Computed values

Si dangling bond backed by two O and one Si near the SiO₂/Si(001) interface (model 2), 0.9 Å into the amorphous SiO2 from interface 1, total charge 0, reaction: Si• + HF → Si-F + H by LC-ωPBE (remark: one path at one site in one model; the released atom ends up bonded, not free; an end point may not be fully relaxed; not checked against measurements) => reaction energy ΔE_r with non-interacting reactants and non-interacting products -0.63 eV
unsaturated As bond with As, Ga and In back-bonds, one each, near the interface of Al₂O₃ on As-terminated In₀.₅Ga₀.₅As(001), 1.4 Å into the In0.5Ga0.5As from interface 2, the lower As-terminated (001) face of In0.5Ga0.5As against Al2O3, total charge 0, reaction: As• + H2 → As-H + H by r2SCAN+rVV10 (remark: one path at one site in one model; the released atom ends up bonded, not free; not checked against measurements) => reaction energy ΔE_r with non-interacting reactants and non-interacting products 1.66 eV